Calculated properties

crystal & system & method & remark & shortest bond length O-Zr [Å] & longest bond length O-Zr [Å] & bond length O-Hf (to the adsorbate) [Å] \\
\hline
hydroxylated monoclinic ZrO2(-111), with 4.5 bridging OH per nm² & surface O atom (bonded to 3 Zr, and to Hf of the adsorbate; 0.7 Å below the adsorbate-free surface's top heavy atom) beside intact adsorbed HfCl4, coverage 0.75 per nm² & r²SCAN+rVV10 & a bond of the surface opens & 2.24 & 2.53 & 2.09 \\